KBaScF6 [P-31c] by r²SCAN + spin-orbit coupling → valence-band spin splitting 0.00 meV, spin-splitting parameter α of the valence band 0.00 eV Å, spin splitting of the conduction band 0.00 meV, conduction-band spin-splitting coefficient α 0.00 eV Å
SiO2 (silica) [Ima2] by r²SCAN + spin-orbit coupling → valence-band spin splitting 1 meV, spin splitting of the conduction band 0.00 meV
gamma-zinc phosphate by r²SCAN + spin-orbit coupling → valence-band spin splitting 0.00 meV, spin-splitting parameter α of the valence band 0.00 eV Å, spin splitting of the conduction band 0.00 meV, conduction-band spin-splitting coefficient α 0.00 eV Å
CaTe [P63/mmc] by r²SCAN + spin-orbit coupling → valence-band spin splitting 0.00 meV, spin-splitting parameter α of the valence band 0.00 eV Å, spin splitting of the conduction band 0.00 meV, conduction-band spin-splitting coefficient α 0.00 eV Å
CaSrB2O5 [Pbca] by r²SCAN + spin-orbit coupling → valence-band spin splitting 0.00 meV, spin-splitting parameter α of the valence band 0.00 eV Å, spin splitting of the conduction band 0.00 meV, conduction-band spin-splitting coefficient α 0.00 eV Å
Al4ZnCa3O10 [Pca2_1] by r²SCAN + spin-orbit coupling → valence-band spin splitting 0.00 meV, spin splitting of the conduction band 0.00 meV
C12H15ClN4O3 [P-1] by r²SCAN + spin-orbit coupling → valence-band spin splitting 0.00 meV, spin-splitting parameter α of the valence band 0.00 eV Å, spin splitting of the conduction band 0.00 meV, conduction-band spin-splitting coefficient α 0.00 eV Å
Ba4O3 [P-43m] by r²SCAN + spin-orbit coupling → valence-band spin splitting 0.00 meV, spin-splitting parameter α of the valence band 0.06 eV Å, spin splitting of the conduction band 0.00 meV
PbBaGeO4 [P2_12_12_1] by r²SCAN + spin-orbit coupling → valence-band spin splitting 3 meV, spin splitting of the conduction band 15 meV
ZnTlSbCl6 [P312] by r²SCAN + spin-orbit coupling → valence-band spin splitting 0.00 meV, spin-splitting parameter α of the valence band 0.05 eV Å, spin splitting of the conduction band 250 meV
SiN2H6F4 [P2_1/c] by r²SCAN + spin-orbit coupling → valence-band spin splitting 0.00 meV, spin-splitting parameter α of the valence band 0.00 eV Å, spin splitting of the conduction band 0.00 meV, conduction-band spin-splitting coefficient α 0.00 eV Å
C6H6Br2O3 [C2/c] by r²SCAN + spin-orbit coupling → valence-band spin splitting 0.00 meV, spin-splitting parameter α of the valence band 0.00 eV Å, spin splitting of the conduction band 0.00 meV, conduction-band spin-splitting coefficient α 0.00 eV Å
TaAcCeN4 [Cmcm] by r²SCAN + spin-orbit coupling → valence-band spin splitting 0.00 meV, spin-splitting parameter α of the valence band 0.00 eV Å, spin splitting of the conduction band 0.00 meV, conduction-band spin-splitting coefficient α 0.00 eV Å
C12H32N2O9 [C2] by r²SCAN + spin-orbit coupling → valence-band spin splitting 0.00 meV, spin splitting of the conduction band 0.00 meV
C13H16S5 [P2_1] by r²SCAN + spin-orbit coupling → valence-band spin splitting 1 meV, spin splitting of the conduction band 0.00 meV
BiSr3O3Cl3 [Pnma] by r²SCAN + spin-orbit coupling → valence-band spin splitting 0.00 meV, spin-splitting parameter α of the valence band 0.00 eV Å, spin splitting of the conduction band 0.00 meV, conduction-band spin-splitting coefficient α 0.00 eV Å
Sr3As2 (strontium arsenide) [P-3m1] by r²SCAN + spin-orbit coupling → valence-band spin splitting 0.00 meV, spin-splitting parameter α of the valence band 0.00 eV Å, spin splitting of the conduction band 0.00 meV, conduction-band spin-splitting coefficient α 0.00 eV Å
C8H6BrCl3O [P-1] by r²SCAN + spin-orbit coupling → valence-band spin splitting 0.00 meV, spin-splitting parameter α of the valence band 0.00 eV Å, spin splitting of the conduction band 0.00 meV, conduction-band spin-splitting coefficient α 0.00 eV Å
C15H13NO [Cc] by r²SCAN + spin-orbit coupling → valence-band spin splitting 0.00 meV, spin splitting of the conduction band 0.00 meV
Pb3P4O13 [P-1] by r²SCAN + spin-orbit coupling → valence-band spin splitting 0.00 meV, spin-splitting parameter α of the valence band 0.00 eV Å, spin splitting of the conduction band 0.00 meV, conduction-band spin-splitting coefficient α 0.00 eV Å
Ti3MgLa2Ba2O12 [R-3m] by r²SCAN + spin-orbit coupling → valence-band spin splitting 0.00 meV, spin-splitting parameter α of the valence band 0.00 eV Å, spin splitting of the conduction band 0.00 meV, conduction-band spin-splitting coefficient α 0.00 eV Å
Sn2Pt2NbLa [Pmn2_1] by r²SCAN + spin-orbit coupling → valence-band spin splitting 160 meV, spin splitting of the conduction band 7 meV
Y3BO3S3 [P-1] by r²SCAN + spin-orbit coupling → valence-band spin splitting 0.00 meV, spin-splitting parameter α of the valence band 0.00 eV Å, spin splitting of the conduction band 0.00 meV, conduction-band spin-splitting coefficient α 0.00 eV Å
HfGaSbO6 [P4_2nm] by r²SCAN + spin-orbit coupling → valence-band spin splitting 0.00 meV, spin splitting of the conduction band 0.00 meV